DFT results

Crystal, Space group, Functional, Computed bandgap energy [eV], measured
olivine-type Mg2SnS4, -, r2SCAN, 2.67, "band gap = 2.05 eV (orthorhombic, approximate)"
barium platinum germanide BaPt2Ge2, I4/mmm, r2SCAN, 0.00, -
PbMg(CO3)2, R-3, HSE06, 5.77, -
TlGeBr2Cl, Cm, HSE06, 1.37, -
Na3PO2S2, Cmc2_1, r2SCAN+rVV10, 3.30, -
potassium gold arsenide K5AuAs2, P6_3/mmc, HSE06, 1.06, -
MgNiIn2 intermetallic, Cmcm, r2SCAN, 0.00, -
magnesium gallium chloride MgGaCl3, R3c, HSE06, 4.94, -